Relaxed structures from a DFT study of the reaction Ga(C2H5)2* → GaC2H5* + H* + C2H4(g) (β-hydride elimination; the group's β H atom goes to a surface Al atom that is three or more bonds from its site) at two bonded surface atoms (Al-H and As-Ga(C2H5)2) on otherwise clean AlAs(110)

They can include metastable forms and reference structures, such as a clean host or a free molecule. Learned potentials proposed many of the starting structures, and made any amorphous part.

A slab (Al30As30C4GaH23), relaxed in r2SCAN+rVV10 with the first 24 atoms held:
88
Lattice="12.0183 0 0 0 11.331 0 0 0 27.5" pbc="T T F"
H 0 0.912 6
H 4.006 0.912 6
H 8.012 0.912 6
H 2.003 3.366 6.041
H 6.009 3.366 6.041
H 10.015 3.366 6.041
H 0 6.578 6
H 4.006 6.578 6
H 8.012 6.578 6
H 2.003 9.031 6.041
H 6.009 9.031 6.041
H 10.015 9.031 6.041
Al 0 0 7.29
Al 4.006 0 7.29
Al 8.012 0 7.29
As 2.003 4.249 7.29
As 6.009 4.249 7.29
As 10.015 4.249 7.29
Al 0 5.665 7.29
Al 4.006 5.665 7.29
Al 8.012 5.665 7.29
As 2.003 9.915 7.29
As 6.009 9.915 7.29
As 10.015 9.915 7.29
As -0.001 1.344 9.322
As 4.006 1.344 9.317
As 8.012 1.35 9.314
Al 2.004 2.756 9.257
Al 6.007 2.763 9.266
Al 10.015 2.761 9.267
As 0.001 7.017 9.314
As 4.007 7.004 9.325
As 8.012 7.011 9.317
Al 2.011 8.426 9.269
Al 6.006 8.424 9.266
Al 10.013 8.426 9.264
As 2.005 4.176 11.269
As 6.007 4.156 11.293
As 10.011 4.16 11.3
Al 4.02 5.598 11.322
Al 8.002 5.588 11.294
Al 12.011 5.588 11.284
As 2.005 9.817 11.306
As 6.017 9.822 11.296
As 10.01 9.823 11.292
Al 0 11.241 11.293
Al 4.013 11.242 11.285
Al 8.012 11.259 11.288
As 4.031 1.348 13.286
As 0 1.354 13.305
As 8.002 1.368 13.29
Al 2.028 2.741 13.267
As 0.004 7.044 13.279
As 4.014 6.991 13.321
As 7.994 7.018 13.301
Al 6.007 2.824 13.388
Al 10.011 2.777 13.364
Al 2.046 8.442 13.386
Al 5.979 8.45 13.374
Al 9.993 8.439 13.357
Al 11.899 5.229 14.843
Al 7.999 10.842 14.832
Al 7.977 5.172 14.865
Al 12.001 10.825 14.858
Al 4.011 10.872 14.9
As 2.047 4.221 15.252
Al 4.173 5.612 15.36
As 6.018 3.998 15.518
As 9.984 3.992 15.523
As 1.998 9.678 15.516
As 6.01 9.674 15.519
As 9.994 9.651 15.488
H 4.284 1.577 16.385
H 11.224 1.265 16.595
H 4.021 6.486 16.676
Ga 1.992 2.543 16.991
C 3.646 1.502 17.277
H 3.356 0.457 17.437
H 0.172 0.167 17.624
C 11.602 1.09 17.612
C 0.39 2.295 18.099
H 11.791 3.194 18.081
H 10.715 0.906 18.224
H 4.737 3.057 18.35
C 4.421 2.022 18.493
H 5.323 1.431 18.667
H 0.719 2.134 19.13
H 3.816 1.973 19.401

A slab (Al30As30C2GaH19), relaxed in r2SCAN+rVV10 with the first 24 atoms held:
82
Lattice="12.0183 0 0 0 11.331 0 0 0 27.5" pbc="T T F"
H 0 0.912 6
H 4.006 0.912 6
H 8.012 0.912 6
H 2.003 3.366 6.041
H 6.009 3.366 6.041
H 10.015 3.366 6.041
H 0 6.578 6
H 4.006 6.578 6
H 8.012 6.578 6
H 2.003 9.031 6.041
H 6.009 9.031 6.041
H 10.015 9.031 6.041
Al 0 0 7.29
Al 4.006 0 7.29
Al 8.012 0 7.29
As 2.003 4.249 7.29
As 6.009 4.249 7.29
As 10.015 4.249 7.29
Al 0 5.665 7.29
Al 4.006 5.665 7.29
Al 8.012 5.665 7.29
As 2.003 9.915 7.29
As 6.009 9.915 7.29
As 10.015 9.915 7.29
Al 2.004 2.751 9.244
As 4.012 1.344 9.323
As 8.011 1.343 9.322
As 12.016 1.342 9.309
Al 6.014 2.77 9.276
Al 10.015 2.761 9.268
As 4.011 7.005 9.326
As 8.007 7.01 9.32
As 12.016 7.025 9.312
Al 2.015 8.423 9.268
Al 6.005 8.425 9.266
Al 10.004 8.424 9.267
As 2.011 4.209 11.227
Al 12.006 11.204 11.249
As 6.019 4.177 11.303
As 10.013 4.179 11.293
Al 4.029 5.614 11.334
Al 8.016 5.616 11.318
Al 12.009 5.614 11.292
As 2.006 9.801 11.309
As 6.009 9.795 11.314
As 9.999 9.799 11.308
Al 4.012 11.228 11.286
Al 8.003 11.24 11.293
As 11.997 1.343 13.181
Al 1.983 2.72 13.156
As 4.021 1.364 13.278
As 7.991 1.367 13.277
Al 10.007 2.765 13.331
As 0.013 7.048 13.323
Al 6.003 2.823 13.381
As 3.994 6.957 13.376
As 8.03 7.027 13.356
Al 5.984 8.416 13.402
Al 2.053 8.466 13.421
Al 10.029 8.498 13.438
Al 11.839 5.172 14.813
Al 4.047 10.837 14.831
Al 7.952 5.143 14.888
Al 8.04 10.873 14.857
Al 0.05 11.119 15.04
As 1.969 4.092 15.224
Al 4.133 5.528 15.405
As 5.997 3.949 15.543
As 9.953 3.93 15.524
As 6.042 9.687 15.517
As 2.021 9.756 15.521
As 10.073 9.784 15.547
H 0.294 1.194 16.268
Ga 1.637 2.127 16.565
H 3.896 6.376 16.723
H 3.655 1.13 17.673
C 2.708 1.501 18.079
H 1.778 10.885 18.358
H 2.962 2.4 18.649
C 2.011 0.451 18.936
H 1.077 0.826 19.358
H 2.648 0.146 19.77
